Calculated properties

[r²SCAN+rVV10] epsilon-InSe (P-6m2): mean on site force constant (In) = 127 N/m, mean on site force constant (Se) = 113 N/m
[r2SCAN meta-GGA] tetragonal NiGe₃P₄ (#121): mean on site force constant (Ni) = 190 N/m, mean on site force constant (Ge) = 194 N/m, mean on site force constant (P) = 204 N/m
[r2SCAN meta-GGA] chalcopyrite zinc germanium dinitride: mean on site force constant (Zn) = 166 N/m, mean on site force constant (Ge) = 445 N/m, mean on site force constant (N) = 314 N/m
[r2SCAN meta-GGA] rhombohedral BiScIn₂O₆ (#146): mean on site force constant (Bi) = 188 N/m, mean on site force constant (Sc) = 215 N/m, mean on site force constant (In) = 249 N/m, mean on site force constant (O) = 155 N/m
[r2SCAN meta-GGA] monoclinic K₂NaRuF₆ (#14): mean on site force constant (K) = 33 N/m, mean on site force constant (Na) = 82 N/m, mean on site force constant (Ru) = 570 N/m, mean on site force constant (F) = 114 N/m
[r2SCAN meta-GGA] monoclinic AgInF₄ (#14): mean on site force constant (Ag) = 61 N/m, mean on site force constant (In) = 334 N/m, mean on site force constant (F) = 106 N/m
[r2SCAN meta-GGA] monoclinic AgCrZrS₄ (#10): mean on site force constant (Ag) = 34 N/m, mean on site force constant (Cr) = 152 N/m, mean on site force constant (Zr) = 157 N/m, mean on site force constant (S) = 126 N/m
[r²SCAN+rVV10] InAsS4 (I-4): mean on site force constant (In) = 156 N/m, mean on site force constant (As) = 317 N/m, mean on site force constant (S) = 137 N/m
[r²SCAN+rVV10] hexagonal ordered In₀.₂₅Al₀.₇₅Te (#186): mean on site force constant (In) = 125 N/m, mean on site force constant (Al) = 126 N/m, mean on site force constant (Te) = 106 N/m
[r²SCAN+rVV10] ZnIn2SnAs4 (I-42m): mean on site force constant (Zn) = 95 N/m, mean on site force constant (In) = 136 N/m, mean on site force constant (Sn) = 163 N/m, mean on site force constant (As) = 154 N/m
[r²SCAN+rVV10] triclinic SiAsS (#2): mean on site force constant (Si) = 252 N/m, mean on site force constant (As) = 162 N/m, mean on site force constant (S) = 166 N/m
[r2SCAN meta-GGA] Ta2S3 (P6322): mean on site force constant (Ta) = 302 N/m, mean on site force constant (S) = 206 N/m
[r²SCAN+U] MgFe3Cr8O16 (P-4m2): mean on site force constant (Mg) = 195 N/m, mean on site force constant (Fe) = 152 N/m, mean on site force constant (Cr) = 375 N/m, mean on site force constant (O) = 236 N/m
[r2SCAN meta-GGA] rhombohedral Sr₆ScGa(BO₃)₆ (#148): mean on site force constant (Sr) = 121 N/m, mean on site force constant (Sc) = 238 N/m, mean on site force constant (Ga) = 281 N/m, mean on site force constant (B) = 616 N/m, mean on site force constant (O) = 305 N/m
[r²SCAN+U] monoclinic BaCuFeF₇ (#9): mean on site force constant (Ba) = 81 N/m, mean on site force constant (Cu) = 214 N/m, mean on site force constant (Fe) = 340 N/m, mean on site force constant (F) = 110 N/m
[r²SCAN+rVV10] AuInSe2 (P42/m): mean on site force constant (Au) = 114 N/m, mean on site force constant (In) = 129 N/m, mean on site force constant (Se) = 131 N/m